Simulation summary

| Formula | System | Method | Remark | Vertical emission energy if radiative (electron capture at charge -1) [eV] | Vertical photoionization energy (electron release from charge -2) [eV] |
|---|---|---|---|---|---|
| monoclinic HfO2 | C at an interstitial site, net spin 1 μB at charge -1 and 0 μB at charge -2, in a metastable form at charge -1 | r2SCAN meta-GGA | one charge is never the lowest (negative U); such energies were too low in their lab check | 0.84 | 2.99 |